Simulation summary

Calculations on a near-interface Ge dangling bond (three O neighbours) with an extra H, GeO$_2$ on Ge(110) (2.0 Å into the amorphous GeO2 from interface 2) with r2SCAN (remark: one site in one model; a lower structure may be missing; not checked against measurements) yield a binding energy (positive if bound) relative to interstitial H 5.6 Å into the amorphous GeO2 (Fermi level at the VBM of Ge) of 1.32 eV and a binding energy (positive if bound) relative to interstitial H 5.6 Å into the amorphous GeO2 (Fermi level at mid-gap of Ge) of 1.45 eV.